| Crystal | Symmetry | Method | Remark | Energy of mixing from ScZrCo2In and ScHfCo2In in the Cmmm structure [meV/atom] |
|---|---|---|---|---|
| Sc2HfZrCo4In2 | Amm2 | PBEsol | doubtful: it includes the strain energy of another functional's geometry | 0.224 |